{"compound": "SiH2Cl2* → SiHCl2* + H* step on Ni/Si-terminated NiSi(111) carrying 1.9 preadsorbed N,N'-dimethylacetamidinate (Me-amd) ligands per nm²", "system": "1.54 nm² cell, Me-amd: N,N'-dimethylacetamidinate", "method": "harmonic transition-state theory on r²SCAN+rVV10//rev-vdW-DF2", "remark": "the same calculation in rev-vdW-DF2 missed its lab check on clean surfaces' barriers; the layer rearranges into a higher form than its reference, and a lower one may exist; the barrier may be too high, as the path starts above the reactants' lowest state; the search may have missed a lower arrangement of the layer; the saddle is mainly another motion than the bond's breaking", "log10(k_rev/s⁻¹) at 300 °C, per site at unit coverages": -2.3}
{"compound": "reaction Ir(MeCp)(cod)* + O* → Ir(cyclo[CH2CH2CHCHCH2CHCHCH])(MeCp)* + OH* on Ir(100)", "system": "cod: 1,5-cyclooctadiene", "method": "harmonic transition-state theory on rev-vdW-DF2", "remark": "this method missed its lab check on barriers; an adsorbate's ring lies on the surface, and has nearly left its metal; close to its periodic image, so may depend on the cell's size", "log10(k_rev/s⁻¹) at 300 °C, per site at unit coverages": -23.8}